formula, symmetry, system, method, remark, result
NiAl, Pm-3m, Li on Al's site, r2SCAN, -, Bader charge on Li 0.83 e; magnetic moment on the Li atom 0.0 μB; relaxation volume -1.5 Å^3; closest Li-Ni contact 2.51 angstrom; closest Li-Al contact 2.83 angstrom
Al, "Fm3̄m, #225", "cleavage fracture on a (111) plane decorated with Li_Al substitutional defects, 3.63 Li per nm² or 1 per 4 primitive cells of the plane, neutral cell, cut between atomic planes 2.30 Å apart, with Li on the relaxed surface after cleaving", r2SCAN, -, Bader charge on Li 0.86 e; closest Li-Al contact 2.84 angstrom; height of lithium relative to the outermost substrate atom 0.37 angstrom
Ru-Al compound RuAl, "Pm3̄m, #221", "vacancy-assisted Li migration, on Al's site, paired with a vacancy of Al", r2SCAN, a structure wasn't relaxed in its final electronic state, net Bader charge of the Li atom in the transition state 0.81 e; m_Li at the TS 0.0 μB; saddle-point relaxation volume 1.5 Å^3; d_min(Li-Al) at the TS 2.33 angstrom; d_min(Li-Ru) at the TS 2.55 angstrom
tantalum carbide (TaC), "Fm3̄m, #225", Li interstitial defect (Liᵢ), r2SCAN, -, Bader charge on Li 0.75 e; magnetic moment on the Li atom 0.0 μB; relaxation volume 8.4 Å^3; closest Li-C contact 1.91 angstrom; closest Li-Ta contact 2.19 angstrom
"isolated Li atom on suspended single-layer h-BN containing a V_B, strained 6% biaxially in tension", -, where it lands, r²SCAN+rVV10, -, Bader charge of Li 0.90 e; Hirshfeld-partitioned spin magnetization on Li 0.02 μB; total magnetisation 2 μB; shortest lithium–nitrogen distance 2.02 angstrom
wurtzite ZnO, "P6₃mc, #186", "Li-Sn pair (Li_Zn–Sn_Zn), charge +1, atom: Li with 4 O at 1.91 to 2.07 Å, part of the defect", r2SCAN, -, Li Bader charge q (ground state) 0.86 e
Cu, "Fm3̄m, #225", Li substituting for Cu at the unstable stacking fault for 1/2[11̄0] slip on (110), r2SCAN, -, "net atomic charge of Li from Bader analysis, site nearest the fault plane 0.84 e; nearest-neighbour distance of Li at the site closest to the fault plane 2.3 angstrom; net atomic charge of Li from Bader analysis, far from the fault 0.84 e; shortest bond length of Li in the bulk-like region away from the fault 2.538 angstrom; defect relaxation volume away from the fault, in the bulk-like region 0.4 Å^3"
Ru, "Fm3̄m, #225", Li_Ru at the (111) intrinsic stacking fault, r²SCAN (VASP), -, "net atomic charge of Li from Bader analysis, site nearest the fault plane 0.8 e; closest lithium–ruthenium contact at the position nearest the plane of the fault 2.662 angstrom; off-center displacement of Li at the site closest to the fault plane 0.07 angstrom; net atomic charge of Li from Bader analysis, far from the fault 0.8 e; distance from Li to its nearest Ru neighbor in the bulk-like region far from the fault 2.711 angstrom; Li off-site displacement (far from the fault plane) 0.00 angstrom"